DFT results

WNb2VO8 (space group Pm), -1.5% uniaxial strain along [100]; PBEsol (remark: doubtful); density of states within about 0.4 eV of the Fermi energy 0.475 states/eV per atom
NbW3S2Se6 (space group Cm), +1.6% biaxial strain in the (001) plane; optB86b-vdW (remark: doubtful: the average over energy may be far from the value at the Fermi level itself, and can even change the other way); density of states within about 0.4 eV of the Fermi energy 0.272 states/eV per atom
Al<sub>4</sub>Cu<sub>3</sub>Ni<sub>5</sub> (space group P3m1), P = 15 GPa; PBEsol; density of states within about 0.4 eV of the Fermi energy 0.452 states/eV per atom
ZrAl<sub>4</sub>C<sub>4</sub> (space group P-3m1), -3% strain along [1-100], no Poisson relaxation; PBE; density of states within about 0.4 eV of the Fermi energy 0.118 states/eV per atom; strain energy 12.37 meV atom⁻¹; applied uniaxial stress (σ > 0 for tension) -11.09 GPa
Ru2Co2NiSi10 (space group R3m), +1.5% uniaxial strain along [0001]; AM05; density of states within about 0.4 eV of the Fermi energy 0.354 states/eV per atom
Hf2TiNbO8 (space group Cm); PW91 (remark: doubtful); density of states within about 0.4 eV of the Fermi energy 0.271 states/eV per atom; spin polarization P close to the Fermi level 67.45 %
SnMo<sub>3</sub>Te<sub>8</sub> (space group Pmm2); rev-vdW-DF2; density of states within about 0.4 eV of the Fermi energy 0.386 states/eV per atom
MnPd2 (space group Pnma), -1% biaxial strain in the (001) plane; PBEsol; density of states within about 0.4 eV of the Fermi energy 0.574 states/eV per atom; largest atomic spin magnetic moment 3.705 μ_B; strain energy 2.812 meV atom⁻¹; average in-plane normal stress (+ tensile, − compressive) -3.138 GPa; vs lab value: unstrained MnPd2 (orthorhombic, Pnma): ordered moment = 4 μB (powder, for Mn, sample with 32 at% Mn, neutron diffraction)
HfVCo2Si2 (space group Pmc21); PBEsol; density of states within about 0.4 eV of the Fermi energy 0.747 states/eV per atom
Ag<sub>6</sub>TeSe<sub>5</sub> (space group P3m1), uniaxial strain ∥ [0001]: -1.5%; LDA; density of states within about 0.4 eV of the Fermi energy 0.342 states/eV per atom
TaCu<sub>2</sub>LaBa<sub>2</sub>O<sub>8</sub> (space group P4/mmm); r²SCAN (remark: doubtful); density of states within about 0.4 eV of the Fermi energy 0.134 states/eV per atom
GeBiSbTe4 (space group C2/m, #12), (010) biaxial strain, ε = +1%; PBEsol (remark: doubtful: the average over energy may be far from the value at the Fermi level itself, and can even change the other way); density of states within about 0.4 eV of the Fermi energy 0.445 states/eV per atom
WSe3 (space group P6/mmm); WC; density of states within about 0.4 eV of the Fermi energy 0.704 states/eV per atom
ordered Ta<sub>0.25</sub>Nb<sub>0.75</sub>Se<sub>2</sub> (space group P2/m), uniaxial strain ∥ [100]: -0.75%; LDA; density of states within about 0.4 eV of the Fermi energy 0.638 states/eV per atom
ordered CoSn<sub>0.5</sub>Si<sub>0.5</sub> (space group Imm2), ε<sub>biax</sub> = -2% in the (100) plane; LDA; density of states within about 0.4 eV of the Fermi energy 0.642 states/eV per atom
SnTiS<sub>2</sub>Se<sub>2</sub> (space group Cm), uniaxial strain ∥ [100]: -2.4%; PBE (remark: doubtful: the average over energy may be far from the value at the Fermi level itself, and can even change the other way); density of states within about 0.4 eV of the Fermi energy 0.265 states/eV per atom
TiNbCrN3 (space group P-3m1), P-3m1 order with 0% unlike pairs; r²SCAN; density of states within about 0.4 eV of the Fermi energy 0.343 states/eV per atom; spin polarization P close to the Fermi level 9.27 %; largest atomic spin magnetic moment 2.645 μ_B
SnMn<sub>3</sub>N (space group R-3m), ε<sub>biax</sub> = +1% in the (0001) plane; PBE; density of states within about 0.4 eV of the Fermi energy 0.665 states/eV per atom; largest atomic spin magnetic moment 2.707 μ_B; strain energy 1.766 meV atom⁻¹; average in-plane normal stress (+ tensile, − compressive) 2.444 GPa; vs lab value: unstrained SnMn3N (T1 tetragonal (c/a > 1)): ordered moment = 3.5 μB (for Mn, Mn(III) site, approximate, preliminary data, neutron diffraction)
Co<sub>6</sub>TiGe<sub>6</sub> (space group P6/mmm); PBEsol; density of states within about 0.4 eV of the Fermi energy 0.792 states/eV per atom
Li2Zn2GaSb (space group Pm), -2.4% biaxial strain in the (001) plane; PBE; density of states within about 0.4 eV of the Fermi energy 0.160 states/eV per atom; strain energy 8.825 meV atom⁻¹; average in-plane normal stress (+ tensile, − compressive) -3.332 GPa
FeCo (space group P-3m1); PBEsol (remark: doubtful); density of states within about 0.4 eV of the Fermi energy 1.262 states/eV per atom; largest atomic spin magnetic moment 1.516 μ_B; vs lab value: FeCo (Pm-3m): ordered moment = 2.8 μB (for Fe, ordered alloy, approximate, neutron diffraction and magnetization)
Al<sub>7</sub>Ni<sub>2</sub>Nb<sub>3</sub> (space group Fmmm); LDA (VWN); density of states within about 0.4 eV of the Fermi energy 0.911 states/eV per atom
Ru<sub>2</sub>TaBa<sub>3</sub>O<sub>9</sub> (space group P4/mmm); PBE (remark: not the ground state; doubtful); density of states within about 0.4 eV of the Fermi energy 0.405 states/eV per atom; largest atomic spin magnetic moment 0.929 μ_B
V<sub>3</sub>HfO<sub>8</sub> (space group Pmmm); optB88-vdW; density of states within about 0.4 eV of the Fermi energy 0.542 states/eV per atom; spin polarization P close to the Fermi level 96.06 %; largest atomic spin magnetic moment 1.082 μ_B
Fe<sub>3</sub>Zr<sub>2</sub>Ge (space group P6<sub>3</sub>/mmc), ε<sub>biax</sub> = -3.6% in the (0001) plane; LDA; density of states within about 0.4 eV of the Fermi energy 0.782 states/eV per atom; spin polarization P close to the Fermi level -9.17 %; largest atomic spin magnetic moment 1.325 μ_B; strain energy 45.90 meV atom⁻¹; average in-plane normal stress (+ tensile, − compressive) -15.51 GPa
Hf8C3N3 (space group Cm), Cm order with 50% unlike pairs; r²SCAN; density of states within about 0.4 eV of the Fermi energy 0.421 states/eV per atom; ΔE relative to the C2/m ordered structure (33% unlike pairs) -8.936 meV atom⁻¹
Sn4SSe7 (space group Pm); LDA; density of states within about 0.4 eV of the Fermi energy 0.232 states/eV per atom
WTa<sub>7</sub>C<sub>6</sub>Si<sub>2</sub> (space group Cm), uniaxial strain ∥ [001]: -0.8%; PBE; density of states within about 0.4 eV of the Fermi energy 0.379 states/eV per atom; strain energy 0.561 meV atom⁻¹; applied uniaxial stress (σ > 0 for tension) -1.778 GPa
Al<sub>8</sub>Cu<sub>2</sub>PtRu (space group C222), -2.25% biaxial (001) strain at constant perpendicular cell length; LDA; density of states within about 0.4 eV of the Fermi energy 0.397 states/eV per atom; strain energy 14.55 meV atom⁻¹; average in-plane normal stress (+ tensile, − compressive) -7.665 GPa
ordered Si<sub>0.5</sub>Sn<sub>0.5</sub> (space group R3m); r²SCAN; density of states within about 0.4 eV of the Fermi energy 0.121 states/eV per atom
RuTa2NbO8 (space group Cmmm), on the lattice of RuIr2NbO8; r²SCAN; density of states within about 0.4 eV of the Fermi energy 0.286 states/eV per atom
Co<sub>2</sub>Ge (space group Pnma), +2% biaxial (010) strain at constant perpendicular cell length; PBE; density of states within about 0.4 eV of the Fermi energy 1.026 states/eV per atom; spin polarization P close to the Fermi level -30.94 %; largest atomic spin magnetic moment 0.771 μ_B